Calculated properties

HSE predicts that orthorhombic CsNbB2O6 (space group No. 31) (at the r²SCAN equilibrium geometry) has a calculated least direct gap of 5.08 eV.
As measured, CsCl (Pm-3m) has a band gap of 8.3 eV. CAM-B3LYP gives α-caesium chloride (space group No. 221) (using the r2SCAN-rVV10 relaxed structure) a calculated least direct gap of 9.71 eV.